Calculated properties

triclinic As<sub>2</sub>Bi<sub>4</sub>Cd<sub>3</sub> [P-1] by r2SCAN+rVV10 => mean atomic volume 28 Å³/atom
rhombohedral CdLi<sub>2</sub>P<sub>2</sub>Zn (11-20) [R3m] by r²SCAN => ionization energy 4.3 eV